First-principles data

## clean (0001) facet of Ru, reaction [C8H17S]* + Ru(tmm)(CO)3 → [C8H17S]Ru(tmm)(CO)2* + CO (Ru(tmm)(CO)3 = tricarbonyl(trimethylenemethane)ruthenium) at a full inhibitor layer of 1-octanethiol (bound by OctSH → C8H17S* + ½ H2; 5.7 per nm²), cell footprint 1.57 nm², gas pressure set to 10 Pa
transition-state theory on rev-vdW-DF2//r2SCAN+rVV10 results
remark: not checked against measurements; from a constrained structure, not a true saddle; with estimated vibrations
Arrhenius activation energy for reaction from the adsorbed state (250 °C): 3.68 eV
base-10 logarithm of the unimolecular rate constant from the adsorbed state in s⁻¹ at 250 °C: -23.0
log10 γ (γ = reaction probability per collision) at 250 °C: -39.2

## amorphous SiO2 with 4.1 OH per 100 Å² of surface, reaction [C6H5O]* + Ru(EtCp)2 → EtCp* + [C6H5O]Ru(EtCp) (Ru(EtCp)2 = bis(ethylcyclopentadienyl)ruthenium) at a full inhibitor layer of phenol (bound by phenol + OH* → C6H5O* + H2O; 4.1 per nm²), cell footprint 1.45 nm², gas pressure set to 10 Pa
transition-state theory on ωB97M-V//r2SCAN+rVV10 results
remark: not checked against measurements; from a constrained structure, not a true saddle; one patch of a glass that a learned potential made; the slab has a lower form; with estimated vibrations
Arrhenius activation energy for reaction from the adsorbed state (250 °C): 5.75 eV
base-10 logarithm of the unimolecular rate constant from the adsorbed state in s⁻¹ at 250 °C: -44.4
log10 γ (γ = reaction probability per collision) at 250 °C: -53.3

## clean (111) facet of Cu, reaction [C6H5N]H* + Cu(hfac)2 → [C6H5N]Cu(hfac)* + Hhfac (Cu(hfac)2 = bis(hexafluoroacetylacetonato)copper) at a full inhibitor layer of aniline (bound by aniline → C6H6N* + ½ H2; 5.4 per nm²), cell footprint 1.48 nm², gas pressure set to 10 Pa
transition-state theory on rev-vdW-DF2//r2SCAN+rVV10 results
remark: not checked against measurements; a lower path may exist; crowded by its periodic images; from a constrained structure, not a true saddle; with estimated vibrations
Arrhenius activation energy for reaction from the adsorbed state (250 °C): 6.09 eV
base-10 logarithm of the unimolecular rate constant from the adsorbed state in s⁻¹ at 250 °C: -44.6

## amorphous HfO2 with 6.7 OH per 100 Å² of surface, reaction O-H* + Y(MeCp)3 → O-Y(MeCp)2* + MeCpH (Y(MeCp)3 = tris(methylcyclopentadienyl)yttrium) at a full inhibitor layer of butanethiol (bound by BuSH + OH* → C4H9S* + H2O; 3.3 per nm²), less one molecule per cell,, cell footprint 1.19 nm², gas pressure set to 10 Pa
transition-state theory on r2SCAN+rVV10 results
remark: not checked against measurements; an unconfirmed saddle; one patch of a glass that a learned potential made; with estimated vibrations
Arrhenius activation energy for reaction from the adsorbed state (250 °C): 0.82 eV
log10 of the frequency factor for reaction of the adsorbed molecule in s⁻¹ at 250 °C: 13.1
base-10 logarithm of the unimolecular rate constant from the adsorbed state in s⁻¹ at 250 °C: 5.2
common logarithm of the rate coefficient for the reverse process (per second) at 250 °C: 7.9
log10 γ (γ = reaction probability per collision) at 250 °C: -1.1

## clean TiN(100), reaction [C4H9S]* + SiH3(NSi2H6) → NSi2H6* + [C4H9S]SiH3 at a full inhibitor layer of butanethiol (bound by BuSH → C4H9S* + ½ H2; 5.6 per nm²), cell footprint 1.78 nm², gas pressure set to 10 Pa
transition-state theory on optB88-vdW//r2SCAN+rVV10 results
remark: not checked against measurements; from a constrained structure, not a true saddle; the reference layer relaxed to a lower form; with estimated vibrations
Arrhenius activation energy for reaction from the adsorbed state (250 °C): 4.78 eV
base-10 logarithm of the unimolecular rate constant from the adsorbed state in s⁻¹ at 250 °C: -37.6
log10 γ (γ = reaction probability per collision) at 250 °C: -50.3

## clean (110) facet of W, reaction MoCl5 → MoCl4* + Cl* at a full inhibitor layer of pinacolborane (bound by HBpin → BC6H12O2* + ½ H2; 2.7 per nm²), less one molecule per cell,, cell footprint 1.48 nm², gas pressure set to 10 Pa
transition-state theory on r2SCAN+rVV10 results
remark: not checked against measurements; from a constrained structure, not a true saddle; with estimated vibrations
Arrhenius activation energy for reaction from the adsorbed state (400 °C): 0.61 eV
log10 of the frequency factor for reaction of the adsorbed molecule in s⁻¹ at 400 °C: 13.2
base-10 logarithm of the unimolecular rate constant from the adsorbed state in s⁻¹ at 400 °C: 8.7
log10 γ (γ = reaction probability per collision) at 400 °C: 0.0